Calculated properties

Task: estimate the GGA-PBEsol result for the band of the O-H stretch of OH bonded to Hf (the 3rd highest in wavenumber of 3 such; one mode per cell) at the reacting site after the step O-HfCl(OH)2* + H2O → O-Hf(OH)3* + HCl (earlier: HfCl4 binds at O-H and loses Cl as HCl, then H2O replaces the grafted group's Cl with OH, releasing HCl (twice)) on α-cristobalite SiO<sub>2</sub>(101) surface with 4.9 single silanol groups per nm² (simulation cell of 1.6 nm²) (remark: the product may have lower forms).
Answer: average length of the bonds undergoing the stretching vibration 0.973 angstrom

Task: estimate the DFT-LDA result for a bilayer of SnSSe (Se-Sn-S from the bottom) on ZrSe2 in AbC AcB stacking (sites lettered from the bottom, anions in capitals, strained to a common lattice) (remark: not checked against measurements).
Answer: valence band maximum with respect to the top-surface vacuum level -5.856 eV and CB edge position vs. top vacuum level -5.617 eV

Task: estimate the HSE result for cadmium substituting for magnesium (Cd<sub>Mg</sub>) in periclase (MgO) (charge +1, spin 1/2, about D2h symmetry).
Answer: total spin population on the Cd atoms 0.12 electrons, total spin population on the Mg atoms -0.01 electrons and total spin population on the O atoms 0.89 electrons

Q: What does HSE give for Ti on Hf's site next to Y on Hf's site in monoclinic HfO2 (P21/c) (charge 0, spin 1/2, about C1 symmetry, nucleus: O with 1 Ti at 1.87 Å, 1 Hf at 2.13 Å and 1 Y at 2.46 Å, 2.26 Å from the atom with the most spin) (remark: a lower, rearranged state exists)?
A: The ¹⁷O principal hyperfine coupling constant (smallest in magnitude) is 4.36 MHz, the ¹⁷O A-tensor eigenvalue of intermediate magnitude is 5.79 MHz, the ¹⁷O A-tensor eigenvalue of largest magnitude is -130 MHz and the core-polarization contribution to the ¹⁷O isotropic hyperfine coupling constant is 39.3 MHz.

Task: estimate the RPBE result for a single Fe adatom at a close-packed step of Cu(100) (remark: the same calculation in r2SCAN+rVV10 missed its lab check on metal adatoms).
Answer: adatom adsorption energy at the lower step edge, referenced to the isolated atom (negative if bound) -2.934 eV

Task: estimate the r2SCAN+rVV10//rev-vdW-DF2 result for the reaction Si2H6* → SiH3SiH2* + H* on Mo(110) precovered with 2.3 acac per nm² (1.75 nm² cell, acac: acetylacetonate) (remark: not checked against measurements; it may split as it lands; an adsorbed state may be short-lived; the layer has a lower arrangement that the search missed).
Answer: reaction energy relative to isolated adsorbed species, without coadsorbate interactions -1.47 eV

Q: What does r2SCAN ΔSCF on r2SCAN+rVV10 geometries give for a Ru atom (in a molecule with no bond to the surface; bonded to 10 C) of intact adsorbed Ru(EtCp)2 on NH<sub>2</sub>- and NH-covered beta-phase Si<sub>3</sub>N<sub>4</sub>(0001) (6.0 and 6.0 per nm², respectively) (coverage = 0.67/nm2) (remark: its lab check passed, but had no case like this; its calibration, in a metal, may not carry over; less sure for a transition metal in a compound)?
A: The Ru 3d5/2 binding energy (referenced to the vacuum level of the adsorbate-free surface, calibrated to one measured line) is 284.71 eV.

Task: estimate the HSE result for the zirconium-vacancy pair (Zr<sub>La</sub>–Va<sub>O</sub>) in hexagonal La<sub>2</sub>O<sub>3</sub> (charge 0, spin 1/2, on the O site with 4 La at a mean 2.39 Å, about Cs symmetry, nucleus: La with 7 O at 2.37 to 2.77 Å, 5.04 Å from the atom with the most spin) (remark: hardly checked against measurements for such a metal; this charge is never the stable one; the orbital term is left out, and may be large; the isotropic part lacks core polarization).
Answer: eigenvalue of the ¹³⁹La hyperfine interaction tensor with the smallest absolute value -4.58 MHz, principal ¹³⁹La hyperfine coupling of second-largest magnitude -9.56 MHz and principal ¹³⁹La hyperfine coupling of largest magnitude -10.9 MHz